Computed values

When a free-standing (112) film of 7 cation layers cut from tetragonal (P42/nmc) HfO2 (indexed on a 3.6 × 3.6 × 5.2 Å cell, bare) is calculated with HSE06 on r2SCAN+rVV10 geometries (remark: not checked against measurements), the surface energy (mean of both faces) is 1.51 J/m² and the magnitude of the difference between its faces' vacuum levels is 0.00 eV.